formula, space group, system, theory, remark, result
Zn3Cu2Ni2Ge, R-3m, -, r2SCAN+rVV10, -, density 8.89 g/cm³; energy above competing phases 28 meV/atom; cohesive energy 3.56 eV/atom; states at Fermi level 0.35 per eV per atom
Hf2O3Se, P4/nmm, -, r2SCAN+rVV10, -, energy of formation -3.2 eV per atom
Ba2SnB6O6S6, R-3, -, HSE06, -, computed least direct gap 3.67 eV; computed band gap with spin-orbit coupling 3.29 eV
MoNb8TiCu8Li2Cs20Te40, C2, -, r2SCAN, -, energy of formation -0.9 eV per atom
CdGeN2, I-42d, -, r2SCAN, -, shear modulus 74 GPa; Young's modulus 193 GPa
Bi2Mg2Li4Se, P-3m1, -, r2SCAN+rVV10, -, energy of formation -0.8 eV per atom
TaNbSb, P4/nmm, -, r2SCAN, -, shear modulus 52 GPa; Young's modulus 128 GPa
Al2GeTe2, P3m1, -, r2SCAN+rVV10, -, energy of formation -0.4 eV per atom
Li2(NH3)2AsH, P1, (001) surface, r2SCAN+rVV10, from the mean of two unlike faces, semilocal ionisation energy 3.12 eV; semilocal electron affinity 0.73 eV
LaCaN3, I41md, -, r2SCAN, -, shear modulus 59 GPa; Young's modulus 149 GPa
Pt2W, P63/mmc, -, r2SCAN, -, net moment 0.0 μB per atom
Zr4CsN5, P63/mmc, -, r2SCAN+rVV10, -, mean surface energy of the equilibrium shape 0.63 J/m²; share of the equilibrium shape on its main form of face 79 %; elongation of the equilibrium shape 1
ZnFe2Se4O16, P-1, "(001) face, on: cation", r2SCAN+U, -, adsorption energy of H2O on a metal or metalloid ion -1.03 eV; adsorption energy of NH3 on a metal or metalloid ion -1.46 eV; adsorption energy of H2O on a metal or metalloid ion less that of NH3 0.43 eV
BaIr2P4, I4/mmm, (321) surface, r2SCAN, -, work function 3.7 eV
V3LaCa4O13, P21/m, element: O, r2SCAN+U, -, energy of a vacancy of O in a face 4.96 eV
Ga5Ni8Fe2Nb, P4/mmm, (101) face, r2SCAN, -, surface energy 1.6 J/m²